Calculated properties

* Cu (space group Fm-3m), dissolved Na: optB86b-vdW on r2SCAN geometries (remark: the same calculation in r2SCAN missed its lab check on differences between solutes) Q_vac (equilibrium, from the most stable site) 1.55 eV
* hexagonal Ru (ruthenium metal) (space group P63/mmc, #194), solute Si atoms: RPBE on r2SCAN geometries (remark: the same calculation in r2SCAN missed its lab check on differences between solutes) Q_vac (equilibrium, from the most stable site) 3.94 eV
* cubic W (tungsten) (space group Im-3m, #229), solute Co atoms: RPBE on r2SCAN geometries (remark: the same calculation in r2SCAN missed its lab check on differences between solutes) Q_vac (equilibrium, from the most stable site) 4.66 eV
* cubic Mo (molybdenum) (space group Im-3m, #229), solute Si atoms: optB86b-vdW on r2SCAN geometries (remark: the same calculation in r2SCAN missed its lab check on differences between solutes) Q_vac (equilibrium, from the most stable site) 4.00 eV